Simulation summary

Task: estimate the MS2 result for β-potassium tetrahydridoborate(001) surface (film thickness 16.3 Å).
Answer: E$_{vac}$ − E$_{CBM}$ 0.59 eV